According to DFT-r2SCAN, ZrFeIr (Imma) has a density of states at the Fermi level of 0.54 per eV per atom. At the DFT-r2SCAN level, Ti4NbZn (C2/m) shows a density of states at the Fermi level of 0.96 per eV per atom.